Simulation summary

When SnSi₄CGe₄ (space group R3m) (under an applied pressure of 9 GPa) is calculated with LDA, the lattice constant a is 3.679 Å, the lattice constant c is 46.32 Å, the density is 4.896 g/cm³, the mean distance to the nearest neighbour is 2.205 Å, the shortest distance from C to its first shell of neighbours is 1.864 Å and the longest distance from C to its first shell of neighbours is 1.864 Å.